First-principles data

AgCuGa2O4 in P-6m2, -2.4% biaxial strain in the (0001) plane
functional: PET-OMat-S (machine-learned potential)
remark: without LO-TO splitting
highest phonon wavenumber at q = 0 (without LO–TO splitting): 707 cm⁻¹